| compound | symmetry | case | theory | result |
|---|---|---|---|---|
| monoclinic ordered SnPtS3.5Se0.5 | Cm | uniaxial strain ∥ [100]: +1.5% | r2SCAN+D3(BJ) | electron effective mass 0.55 m₀ |
| trigonal ordered Cd0.5Hg0.5Te | P3m1 | - | HSE | calculated electronic band gap 0.47 eV |